Calculated properties

Ba-Ga-Bi compound BaGaBi [P6$_{3}$mc, No. 186] by r²SCAN+rVV10 => avg. Bader vol. (Ba) 30.7 Å^3, avg. Bader vol. (Ga) 26.5 Å^3, avg. Bader vol. (Bi) 43.7 Å^3
BaMoO4 [Pnma] by DFT (r2SCAN) => avg. Bader vol. (Ba) 24.6 Å^3, avg. Bader vol. (Mo) 10.9 Å^3, avg. Bader vol. (O) 16.7 Å^3
Rb3IrH6 [Fm-3m] by DFT (r2SCAN) => avg. Bader vol. (Rb) 27.3 Å^3, avg. Bader vol. (Ir) 21.7 Å^3, avg. Bader vol. (H) 10.0 Å^3
Sr-Au-Bi compound Sr$_{2}$Au$_{2}$Bi$_{3}$ [C2/m, No. 12] by r²SCAN+rVV10 => avg. Bader vol. (Sr) 20.1 Å^3, avg. Bader vol. (Au) 30.1 Å^3, avg. Bader vol. (Bi) 33.3 Å^3
ordered MgIn$_{0.25}$Ga$_{0.75}$ [P4/mmm, No. 123] by DFT (r2SCAN) => avg. Bader vol. (Mg) 6.9 Å^3, avg. Bader vol. (In) 36.0 Å^3, avg. Bader vol. (Ga) 31.7 Å^3
Ca-Ag-Al compound CaAg$_{8}$Al$_{4}$ [I4/mmm, No. 139] by DFT (r2SCAN) => avg. Bader vol. (Ca) 13.9 Å^3, avg. Bader vol. (Ag) 21.1 Å^3, avg. Bader vol. (Al) 12.0 Å^3
CaV$_{2}$O$_{6}$ (calcium vanadium oxide) [C2/m, No. 12] by DFT (r2SCAN) => avg. Bader vol. (Ca) 12.0 Å^3, avg. Bader vol. (V) 7.2 Å^3, avg. Bader vol. (O) 16.6 Å^3
C$_{14}$H$_{12}$Cl$_{2}$CuN$_{4}$S$_{2}$ [P2$_{1}$, No. 4] by r²SCAN+rVV10 => avg. Bader vol. (Cu) 12.4 Å^3, avg. Bader vol. (C) 10.0 Å^3, avg. Bader vol. (N) 13.7 Å^3, avg. Bader vol. (H) 5.3 Å^3, avg. Bader vol. (S) 24.3 Å^3, avg. Bader vol. (Cl) 30.0 Å^3
La$_{2}$NiPd$_{4}$As$_{3}$ (lanthanum nickel palladium arsenide) [P$\bar{4}$m2, No. 115] by DFT (r2SCAN) => avg. Bader vol. (La) 21.4 Å^3, avg. Bader vol. (Ni) 14.2 Å^3, avg. Bader vol. (Pd) 18.8 Å^3, avg. Bader vol. (As) 19.4 Å^3
KAgZrTeSeS [P21/m] by r²SCAN+rVV10 => avg. Bader vol. (K) 21.4 Å^3, avg. Bader vol. (Ag) 19.9 Å^3, avg. Bader vol. (Zr) 13.6 Å^3, avg. Bader vol. (Te) 39.3 Å^3, avg. Bader vol. (Se) 33.1 Å^3, avg. Bader vol. (S) 28.6 Å^3
C$_{6}$H$_{12}$O$_{4}$S [P2$_{1}$, No. 4] by r²SCAN+rVV10 => avg. Bader vol. (C) 6.8 Å^3, avg. Bader vol. (H) 4.6 Å^3, avg. Bader vol. (O) 14.5 Å^3, avg. Bader vol. (S) 25.8 Å^3
Zr$_{3}$NiSi$_{3}$ (zirconium nickel silicide) [C2/m, No. 12] by DFT (r2SCAN) => avg. Bader vol. (Zr) 14.7 Å^3, avg. Bader vol. (Ni) 14.4 Å^3, avg. Bader vol. (Si) 18.9 Å^3